First-principles data

Q: What does r²SCAN give for diffusion of the pair of substitutional S and a vacancy on Ru sites along the coincidence interface of RuAl(110) with Ti(0001) (10:18 coincidence cell, rotation angle 5.3°, Ti strained by -2.2% and -4.2%) (remark: this method missed its lab check; an idealized interface; metastable, as the host can rebuild around the defect; a path might leave an antisite behind; the defect's lowest form includes an antisite, and might come apart)?
A: The migration barrier in the easiest direction minus the bulk's is 1.36 eV and the migration barrier in the easiest direction minus the bulk's, plus the segregation energy is 0.30 eV.

Q: What does r²SCAN give for diffusion of the pair of substitutional Si and a vacancy on Ni sites along the coincidence interface of NiAl(110) with Si-terminated 3C-SiC(111) (10:14 supercell match, relative rotation 10.9°, with the strain (1.4% and -0.6%) applied to SiC) (remark: this method missed its lab check; an idealized interface; a path might leave an antisite behind; the defect's lowest form includes an antisite, and might come apart)?
A: The migration barrier in the easiest direction minus the bulk's is 0.67 eV and the migration barrier in the easiest direction minus the bulk's, plus the segregation energy is -0.47 eV.

Task: estimate the r²SCAN result for diffusion of the pair of substitutional P and a vacancy on Ni sites along the (110) twin boundary in MnP-type NiSi (remark: not checked against measurements; a path might leave an antisite behind; the defect's lowest form includes an antisite, and might come apart).
Answer: migration barrier in the easiest direction minus the bulk's -0.26 eV and migration barrier in the easiest direction minus the bulk's, plus the segregation energy -1.13 eV